Computed values

low-density a-InGaZnO₄ model with ρ = 4.75 g·cm⁻³, O atom (bonded to 1 In, 1 Ga and 1 Zn at 1.81 to 2.09 Å), defect-free, quenched sample 6 by HSE06 on r2SCAN geometries (remark: such values missed their lab check; a learned potential made the glass) -> quadrupole coupling C_Q of ¹⁷O 4.73 MHz
amorphous 2:1:1 indium-gallium-zinc oxide, O atom (bonded to 1 In and 2 Ga; 3.00 Å from the defect) at interstitial H (charge -1; as a hydroxyl; nearest metals Ga at 2.5 Å, Ga at 2.6 Å, In at 2.8 Å, Ga at 3.1 Å and Ga at 3.1 Å) by LAK on r2SCAN geometries (remark: such values missed their lab check; a learned potential made the glass; it may ionize in a larger cell; metals trap two of the electrons, and in HSE06 such forms are almost never as stable as charge +1; includes a lasting rearrangement of the glass) -> quadrupole coupling C_Q of ¹⁷O 4.14 MHz